Simulation summary

crystal & symmetry & case & method & remark & result & lab value \\
\hline
VTa$_2$N$_3$ & P$\bar{6}$m2, No. 187 & - & DFT (PBEsol) & - & C33 875.0 GPa; C44 247.4 GPa; VRH Poisson's ratio 0.211; isotropic aggregate V$_P$ 7.399 km/s; shear sound speed (polycrystalline) 4.477 km/s; θ$_D$ from the mean sound velocity 684.6 K & - \\
MgGeN2 & P3m1 & - & r2SCAN+D3(BJ) & doubtful & orientationally averaged effective hole mass (harmonic average) 0.660 m₀ & - \\
fcc Ca & Fm$\bar{3}$m, No. 225 & -4.5% biaxial strain parallel to (001), zero out-of-plane strain & DFT (PBEsol) & - & computed band gap 0.00 eV & unstrained Ca (fcc, Fm-3m): band gap 0 eV (a metal, no gap) \\
Zn$_2$HgTe$_3$ & I$\bar{4}$m2, No. 119 & - & DFT (r2SCAN) & - & computed band gap 0.93 eV & - \\
K$_4$H$_3$Br & Pm$\bar{3}$m, No. 221 & - & DFT (PBE) & - & ΔE$_f$ -0.55 eV atom⁻¹ & - \\
AlGa$_2$As$_3$ & P3m1, No. 156 & - & PET-OMAD-S (machine-learned potential) & - & bulk modulus K 65 GPa & - \\
RhMoWTa & F$\bar{4}$3m, No. 216 & - & DFT (PBEsol) & - & density 15.07 g/cm^3; ⟨d$_{NN}$⟩ 2.722 Å; lattice parameter a 6.286 Å; avg. NN distance at the Rh site (8 neighbors) 2.722 Å & - \\
Ru2CuAl & I-4m2 & - & DFT (PBEsol) & - & atomic volume 13.0 Å^3/atom & - \\